First-principles data

Crystal & Symmetry & Case & experiment & Functional & Remark & Result \\
\hline
bixbyite diindium trioxide & - & nickel interstitial defect & - & DFT-HSE06 & a lower state may be missing; less sure for a partly filled d or f shell; a charge may not be stable; the carriers may be the host's own; the host's gap may be too narrow; this method missed its lab check & (+2/+3) level relative to the valence band maximum 0.01 eV; (+2/+3) level's depth below the conduction band minimum 2.60 eV \\
monoclinic HfO2 & P21/c & Ni on Hf's site, in its lowest form at each charge & - & DFT-HSE06 & the spin is unsure; not checked against measurements & (-2/-1) level relative to the valence band maximum 1.43 eV; dε(-1/-2)/dP, referenced to the VBM 24 meV/GPa; pressure derivative of the (-1/-2) level depth below the conduction-band minimum -24 meV/GPa \\
B-ditantalum pentoxide & - & manganese atom occupying a tantalum lattice site & - & r²SCAN with HSE06 band edges & less sure for a partly filled d or f shell; the host's gap is unsure; this method missed its lab check & (0/+1) level relative to the valence band maximum 0.82 eV; (0/+1) level's depth below the conduction band minimum 3.92 eV; (-1/0) level relative to the valence band maximum 1.22 eV; (-1/0) level's depth below the conduction band minimum 3.52 eV; (-2/-1) level relative to the valence band maximum 2.89 eV; (-2/-1) level's depth below the conduction band minimum 1.85 eV \\
monoclinic gallium sesquioxide & - & tungsten atom occupying a gallium lattice site, 4i Wyckoff site, 6 O neighbours, mean distance 2.00 Å & - & DFT-HSE06 & spin-orbit coupling matters here, and is left out; less sure for a partly filled d or f shell; the host's gap may be too narrow & (+2/+3) level relative to the valence band maximum 1.88 eV; (+2/+3) level's depth below the conduction band minimum 2.34 eV; (+1/+2) level relative to the valence band maximum 2.98 eV; (+1/+2) level's depth below the conduction band minimum 1.25 eV; (0/+1) level relative to the valence band maximum 4.03 eV; (0/+1) level's depth below the conduction band minimum 0.19 eV \\
4H-carborundum & P63mc, No. 186 & silver atom occupying a carbon lattice site, 2b site, CN = 4 (Si), d_avg = 1.88 Å & - & DD-RSH-CAM & less sure for a partly filled d or f shell; a lower state may be missing & (+1/+2) level relative to the valence band maximum 1.81 eV; (+1/+2) level's depth below the conduction band minimum 1.53 eV; (0/+1) level relative to the valence band maximum 2.40 eV; (0/+1) level's depth below the conduction band minimum 0.94 eV; (-1/0) level relative to the valence band maximum 2.87 eV; (-1/0) level's depth below the conduction band minimum 0.47 eV \\
alpha-aluminum(III) oxide & R-3c, No. 167 & phosphorus atom occupying an oxygen lattice site, ground-state configuration in each charge state & - & DD-r²SCAN & not checked against measurements & (0/+1) level relative to the valence band maximum 4.65 eV; dε(+1/0)/dP, referenced to the VBM 3 meV/GPa; pressure derivative of the (+1/0) level depth below the conduction-band minimum 48 meV/GPa \\
3R-moly disulfide & R3m, No. 160 & tantalum interstitial defect & - & DFT-HSE06 & a lower state may be missing; spin-orbit coupling matters here, and is left out; a less sure level; less sure for a partly filled d or f shell; this method missed its lab check & (+2/+3) level relative to the valence band maximum 0.45 eV; (+2/+3) level's depth below the conduction band minimum 0.89 eV; (+1/+2) level relative to the valence band maximum 0.73 eV; (+1/+2) level's depth below the conduction band minimum 0.61 eV \\
zinc telluride & - & phosphorus atom occupying a zinc lattice site & ZnTe (F-43m): defect level above the valence band 63.5 meV (for P, acceptor) & r²SCAN+rVV10 with HSE06 band edges & spin-orbit coupling matters here, and is left out; a charge may not be stable & (-1/0) level relative to the valence band maximum 1.67 eV; (-1/0) level's depth below the conduction band minimum 0.66 eV; (-2/-1) level relative to the valence band maximum 1.70 eV; (-2/-1) level's depth below the conduction band minimum 0.63 eV \\
hafnium(IV) silicate & I41/amd, No. 141 & boron atom occupying an oxygen lattice site & - & G0W0 from r²SCAN + r²SCAN relaxation energies & the host's gap may be too narrow; not converged with the cell's size; not checked against measurements & (+2/+3) level relative to the valence band maximum 4.18 eV; (+1/+2) level relative to the valence band maximum 4.22 eV; (-3/-2) level relative to the valence band maximum 6.15 eV \\
CN at an sulfur site in freestanding monolayer 2H-WS2 & - & - & - & r²SCAN+rVV10 + spin-orbit coupling & such values missed their lab check & (0/+1) level relative to the valence band maximum 0.32 eV; (0/+1) level's depth below the conduction band minimum 1.40 eV; defect level ε(+1/0) with respect to the vacuum level -5.41 eV; (-1/0) level relative to the valence band maximum 1.44 eV; (-1/0) level's depth below the conduction band minimum 0.27 eV; defect level ε(0/-1) with respect to the vacuum level -4.28 eV \\
S_Ti defect in a free-standing TiS3 monolayer & - & - & - & r²SCAN+rVV10 + spin-orbit coupling & such values missed their lab check & (0/+1) level relative to the valence band maximum -0.31 eV; (0/+1) level's depth below the conduction band minimum 0.83 eV; defect level ε(+1/0) with respect to the vacuum level -5.90 eV; (-1/0) level relative to the valence band maximum 1.27 eV; (-1/0) level's depth below the conduction band minimum -0.75 eV; defect level ε(0/-1) with respect to the vacuum level -4.32 eV \\
alpha-tin(II) oxide & P4/nmm, No. 129 & yttrium atom occupying a tin lattice site & - & HSE06 + a hydrogenic model with r²SCAN's band mass & an unsure finite-size correction; this method missed its lab check & (0/+1) level relative to the valence band maximum 0.33 eV; (0/+1) level's depth below the conduction band minimum 0.01 eV \\
Mo-site Al in free-standing 2H-MoTe2 single layer & - & - & - & r²SCAN+rVV10 + spin-orbit coupling & such values missed their lab check & (-2/-1) level relative to the valence band maximum 1.17 eV; (-2/-1) level's depth below the conduction band minimum -0.14 eV; defect level ε(-1/-2) with respect to the vacuum level -3.77 eV \\
2H-tungsten(IV) selenide & - & tin atom occupying a selenium lattice site & - & r²SCAN+rVV10 with HSE06 band edges & a charge may not be stable & (0/+1) level relative to the valence band maximum 0.11 eV; (0/+1) level's depth below the conduction band minimum 1.39 eV \\
Ge4Se3S & P-1 & Al on Ge's site, an ordered alloy, on the 2i site with 1 S + 2 Se neighbours at a mean 2.53 Å & - & G0W0 from r²SCAN + r²SCAN+rVV10 relaxation energies & a charge may not be stable; not converged with the cell's size; not checked against measurements & (0/+1) level relative to the valence band maximum 0.75 eV; (-1/0) level relative to the valence band maximum 0.86 eV \\
interstitial Cu in amorphous As2Se3 & - & ensemble mean over amorphous models, lowest-energy site in each & - & PBEsol on r²SCAN geometries & not checked against measurements; a learned potential made the glass; the guest binds to a flaw of the glass in some cells & (-1/+1) level relative to the valence band maximum 0.59 eV \\
gallium mononitride & - & germanium atom occupying a nitrogen lattice site, spin-polarized, total moment 3 μB at charge state +2 and 2 μB at charge state +1, not the lowest-energy structure but a metastable one at charge state +1 & - & DD-r²SCAN & - & (+1/+2) level relative to the valence band maximum 1.04 eV; (+1/+2) level's depth below the conduction band minimum 2.65 eV \\
zinc-blende GaP & F-43m & F on P's site & - & r²SCAN with HSE06 band edges & - & (0/+2) level relative to the valence band maximum 0.74 eV; (0/+2) level's depth below the conduction band minimum 1.52 eV \\
ScAl7N8 & Cm & In on Al's site, an ordered alloy, on the 2a site with 4 N neighbours at a mean 1.91 Å & - & r²SCAN with HSE06 band edges & a charge may not be stable; the host's gap may be too narrow & (-1/0) level relative to the valence band maximum 5.15 eV; (-1/0) level's depth below the conduction band minimum 0.20 eV; (-2/-1) level relative to the valence band maximum 5.26 eV; (-2/-1) level's depth below the conduction band minimum 0.08 eV \\
cubic boron monoarsenide & F-43m, No. 216 & hydrogen atom occupying an arsenic lattice site & - & DFT-HSE06 & - & (0/+1) level relative to the valence band maximum 0.44 eV; (0/+1) level's depth below the conduction band minimum 1.39 eV; (-1/0) level relative to the valence band maximum 1.03 eV; (-1/0) level's depth below the conduction band minimum 0.80 eV \\
Re on Zr's site in free-standing monolayer ZrNCl (β) & - & - & - & r²SCAN+rVV10 + spin-orbit coupling & such values missed their lab check & (+1/+2) level relative to the valence band maximum 0.38 eV; (+1/+2) level's depth below the conduction band minimum 1.81 eV; defect level ε(+2/+1) with respect to the vacuum level -6.56 eV \\
cubic calcium difluoride & - & arsenic interstitial defect & - & r²SCAN with HSE06 band edges & a lower state may be missing; the host's gap may be too narrow & (+1/+2) level relative to the valence band maximum 4.72 eV; (+1/+2) level's depth below the conduction band minimum 4.72 eV \\
elemental silicon & - & antimony–hydrogen defect pair (Sb_{Si}–H_{i}), total magnetic moment 0 μB for q = +2 and 1 μB for q = +1 & - & DFT-HSE06 & one charge is never the lowest (negative U); the pair isn't bound at some charges & (+1/+2) level relative to the valence band maximum 0.65 eV; (+1/+2) level's depth below the conduction band minimum 0.49 eV \\
alpha-AlF3 & R-3c & Cl on F's site & - & G0W0 from r²SCAN + r²SCAN relaxation energies & an unsure finite-size correction; the carriers may be the host's own; a charge may not be stable; the host's gap may be too narrow; not converged with the cell's size; not checked against measurements & (+1/+2) level relative to the valence band maximum 2.50 eV \\
an extra Co atom in borosilicate glass with four B to 15 Si & - & mean over cells' lowest sites & - & DD-PBE0 on r²SCAN geometries & not checked against measurements; the glass is a bond-switching model & (+1/+2) level relative to the valence band maximum 5.06 eV \\
rutile titanium(IV) oxide & P42/mnm, No. 136 & nitrogen interstitial defect & - & r²SCAN with HSE06 band edges & a lower state may be missing; the host's gap is unsure & (-1/+3) level relative to the valence band maximum 1.82 eV; (-1/+3) level's depth below the conduction band minimum 1.56 eV; (-3/-1) level relative to the valence band maximum 2.63 eV; (-3/-1) level's depth below the conduction band minimum 0.75 eV \\
interstitial O in a-InGaZnO4 cooled at a rate of 3 K ps⁻¹ & - & at a site where it rests at charge 0 as a peroxide ion, with O bonded to In at 2.19 Å, In at 2.22 Å, Zn at 2.26 Å, and O bonded to Ga at 2.10 Å, Zn at 2.11 Å & - & DFT-r2SCAN & a learned potential made the glass; not checked against measurements, and a related check on crystals missed; one site in one model & (-2/0) level relative to the valence band maximum 0.73 eV \\
vacancy of S beside a vacancy of S in the same plane in free-standing monolayer WSSe (Janus 2H) & - & - & - & dielectric-dependent range-separated hybrid r²SCAN & depends on the cell's size; such values missed their lab check & (0/+1) level relative to the valence band maximum 0.12 eV; (0/+1) level's depth below the conduction band minimum 2.65 eV; defect level ε(+1/0) with respect to the vacuum level -6.00 eV \\
In3AlAs4 & P-43m, No. 215 & carbon atom occupying an indium lattice site, ordered alloy & - & HSE06 + a hydrogenic model with r²SCAN's band mass & spin-orbit coupling matters here, and is left out; this method missed its lab check & (0/+1) level relative to the valence band maximum 1.04 eV; (0/+1) level's depth below the conduction band minimum 0.00 eV \\
hafnium zirconate & Cmmm, No. 65 & silicon atom occupying an oxygen lattice site, Wyckoff site 4g with 1 Hf and 2 Zr neighbors at an average distance of 2.10 Å & - & r²SCAN with HSE06 band edges & a charge may not be stable; the host's gap may be too narrow; the carriers probably lie mostly on the host's atoms & (-3/-2) level relative to the valence band maximum 4.55 eV; (-3/-2) level's depth below the conduction band minimum 0.75 eV; (-4/-3) level relative to the valence band maximum 4.73 eV; (-4/-3) level's depth below the conduction band minimum 0.57 eV \\
InAl7N8 & Cm, No. 8 & germanium atom occupying an indium lattice site, ordered alloy & - & HSE06 + a hydrogenic model with r²SCAN's band mass & the host's gap may be too narrow; this method missed its lab check & (0/+1) level relative to the valence band maximum 4.50 eV; (0/+1) level's depth below the conduction band minimum 0.05 eV \\
GeSi3 & P-4m2, No. 115 & manganese atom occupying a germanium lattice site, ordered alloy & - & r²SCAN with HSE06 band edges & less sure for a partly filled d or f shell; this method missed its lab check & (0/+1) level relative to the valence band maximum 0.18 eV; (0/+1) level's depth below the conduction band minimum 0.74 eV; (-1/0) level relative to the valence band maximum 0.69 eV; (-1/0) level's depth below the conduction band minimum 0.24 eV \\